Simulation summary

At the PBEsol+DMFT level, Co2B in I4/mcm, no. 140 (uniaxial strain ε = +0.5% along [110]) shows a largest long-lived d-shell local moment in the paramagnetic state of 0.438 Bohr magnetons, a largest instantaneous d-shell magnetic moment of 1.485 Bohr magnetons and a quasi-particle mass in units of the bare band mass of 1.743.
At the HSE06 level, PtCu2 in P-3m1 shows a computed band gap of 0.00 eV.
At the r2SCAN level, AgSn2Bi in P2_1/m, no. 11 shows an average DOS within approximately ±0.2 eV of the Fermi level of 0.424 states/eV per atom.
At the PBEsol level, Cd4SnSe2Te3 in R-3m, no. 166 shows a computed band gap of 0.00 eV.
At the vdW-DF-cx level, MgZn5O6 in C222, no. 21 (ε_biax = +0.8% in the (010) plane) shows a harmonic average of the effective mass of holes over crystal directions of 0.623 m_e.
According to HSE06, Nb2C in P-3m1, no. 164 has a V/N of 13.9 Å^3/atom.
At the r2SCAN level, Nb8Mo6FeNi in Fmmm, no. 69 (pressurized to 3 GPa) shows an average DOS within approximately ±0.4 eV of the Fermi level of 0.732 states/eV per atom.
At the HLE17 level, WMo3S2Se6 in P3m1 shows a computed band gap of 0.67 eV.